Q: What does r²SCAN+rVV10 give for LiBa₂AlS₄ (space group P2₁/m)?
A: The averaged Li self-IFC is 46 N/m, the averaged Ba self-IFC is 73 N/m, the averaged Al self-IFC is 210 N/m and the averaged S self-IFC is 108 N/m.

Q: What does r²SCAN+rVV10 give for orthorhombic lead(II) bromide?
A: The averaged Pb self-IFC is 45 N/m and the averaged Br self-IFC is 47 N/m.

Q: What does r²SCAN give for KGa(SeO4)2 (space group C2/m)?
A: The averaged K self-IFC is 31 N/m, the averaged Ga self-IFC is 261 N/m, the averaged Se self-IFC is 948 N/m and the averaged O self-IFC is 277 N/m.

Task: estimate the r²SCAN result for CrSbS (space group P213).
Answer: averaged Cr self-IFC 153 N/m, averaged Sb self-IFC 142 N/m and averaged S self-IFC 128 N/m

Task: estimate the r²SCAN result for CaMg2S3 (space group P-3m1).
Answer: averaged Ca self-IFC 107 N/m, averaged Mg self-IFC 68 N/m and averaged S self-IFC 104 N/m

Task: estimate the r²SCAN+rVV10 result for Ba₂MgBiAs (space group Cmc2₁).
Answer: averaged Ba self-IFC 63 N/m, averaged Mg self-IFC 59 N/m, averaged Bi self-IFC 72 N/m and averaged As self-IFC 73 N/m

Q: What does r²SCAN give for La₄N₂S₃ (space group Pnnm)?
A: The averaged La self-IFC is 157 N/m, the averaged N self-IFC is 133 N/m and the averaged S self-IFC is 87 N/m.

Q: What does r²SCAN give for LaSiF7 (space group P21/c)?
A: The averaged La self-IFC is 222 N/m, the averaged Si self-IFC is 622 N/m and the averaged F self-IFC is 165 N/m.

Q: What does r²SCAN+U give for Sr₃CoRuO₆ (space group C2/c)?
A: The averaged Sr self-IFC is 125 N/m, the averaged Co self-IFC is 132 N/m, the averaged Ru self-IFC is 531 N/m and the averaged O self-IFC is 159 N/m.

Task: estimate the r²SCAN result for AgCuHgSiS₄ (space group I4̄).
Answer: averaged Ag self-IFC 51 N/m, averaged Cu self-IFC 60 N/m, averaged Hg self-IFC 59 N/m, averaged Si self-IFC 269 N/m and averaged S self-IFC 152 N/m

Task: estimate the r²SCAN result for CdGa₄P₄S (space group R3m).
Answer: averaged Cd self-IFC 106 N/m, averaged Ga self-IFC 167 N/m, averaged P self-IFC 197 N/m and averaged S self-IFC 147 N/m

Task: estimate the r²SCAN+U result for Zn₃CoO₄ (space group Pmn2₁).
Answer: averaged Zn self-IFC 176 N/m, averaged Co self-IFC 191 N/m and averaged O self-IFC 202 N/m

Q: What does r²SCAN give for La₃BeVS₇ (space group P6₃)?
A: The averaged La self-IFC is 110 N/m, the averaged Be self-IFC is 116 N/m, the averaged V self-IFC is 145 N/m and the averaged S self-IFC is 107 N/m.

Q: What does r²SCAN+rVV10 give for C₈H₁₀MnN₁₂ (space group P1̄)?
A: The averaged Mn self-IFC is 119 N/m, the averaged C self-IFC is 818 N/m, the averaged N self-IFC is 684 N/m and the averaged H self-IFC is 242 N/m.

Q: What does r²SCAN+rVV10 give for RbGdSe₂ (space group R3̄m)?
A: The averaged Rb self-IFC is 36 N/m, the averaged Gd self-IFC is 116 N/m and the averaged Se self-IFC is 83 N/m.

Q: What does r²SCAN+rVV10 give for orthorhombic SiSe2 (space group Ibam)?
A: The averaged Si self-IFC is 256 N/m and the averaged Se self-IFC is 148 N/m.